Task: estimate the rev-vdW-DF2 result for Ni in place of one Mo atom 3.1 Å below the Si-terminated tetragonal MoSi2(112) surface (remark: this method missed its lab check on pure metals).
Answer: substitution energy (Ni taken from ferromagnetic solid Ni, Mo returned to solid Mo) 1.30 eV and segregation energy (from the like site 5.0 Å deep, negative if this site is favored) -0.53 eV

Q: What does r2SCAN+rVV10 on rescaled rev-vdW-DF2 geometries give for Ga placed in a single Ti vacancy 1.3 Å below the γ-TiAl(110) surface with Al termination (planes indexed using the cell with four atoms) (remark: the same calculation in rev-vdW-DF2 missed its lab check on pure metals; the slab may have a lower magnetic state)?
A: The substitution energy (Ga taken from gaseous GaH3 minus 3/2 H2, Ti returned to solid Ti) is -1.62 eV and the segregation energy (from the like site 4.2 Å deep, negative if this site is favored) is -0.14 eV.

Task: estimate the r2SCAN+rVV10 on rescaled rev-vdW-DF2 geometries result for Sn-substituted Mo(100) (one host atom replaced in the top layer) (remark: the same calculation in rev-vdW-DF2 missed its lab check on pure metals).
Answer: substitution energy (Sn taken from solid α-Sn, Mo returned to solid Mo) -2.01 eV and segregation energy (from the like site 4.6 Å deep, negative if this site is favored) -2.97 eV

Task: estimate the BEEF-vdW on rescaled rev-vdW-DF2 geometries result for the Si-terminated C54 TiSi<sub>2</sub>(111) slab with C substituted at one Si site 0.6 Å below the surface (lattice parameters a < b < c) (remark: the same calculation in rev-vdW-DF2 missed its lab check on pure metals; the clean surface is partly reconstructed; a host atom moved far off its site).
Answer: substitution energy (C taken from gaseous CH4 minus 2 H2, Si returned to solid Si) 2.39 eV and segregation energy (from the like site 4.4 Å deep, negative if this site is favored) -1.61 eV

Task: estimate the r2SCAN+rVV10 on rescaled rev-vdW-DF2 geometries result for Ag in place of one Ir atom 2.2 Å below the Ir(111) surface (remark: the same calculation in rev-vdW-DF2 missed its lab check on pure metals).
Answer: substitution energy (Ag taken from solid Ag, Ir returned to solid Ir) 1.48 eV and segregation energy (from the like site 4.4 Å deep, negative if this site is favored) -0.12 eV

Task: estimate the RPBE on rescaled rev-vdW-DF2 geometries result for W-doped Ru(0001) (one substitutional dopant, site 4.2 Å below the surface) (remark: the same calculation in rev-vdW-DF2 missed its lab check on pure metals).
Answer: substitution energy (W taken from solid W, Ru returned to solid Ru) -0.19 eV

Task: estimate the BEEF-vdW on rescaled rev-vdW-DF2 geometries result for a single I_Si defect 3.2 Å beneath the Si-terminated Mo<sub>3</sub>Si(110) surface (remark: the same calculation in rev-vdW-DF2 missed its lab check on pure metals).
Answer: substitution energy (I taken from gaseous HI minus ½ H2, Si returned to solid Si) 4.94 eV

Task: estimate the RPBE on rescaled rev-vdW-DF2 geometries result for Ru-substituted Rh(111) (one host atom replaced in the top layer) (remark: the same calculation in rev-vdW-DF2 missed its lab check on pure metals).
Answer: substitution energy (Ru taken from solid Ru, Rh returned to solid Rh) 0.31 eV and segregation energy (from the like site 4.3 Å deep, negative if this site is favored) 0.28 eV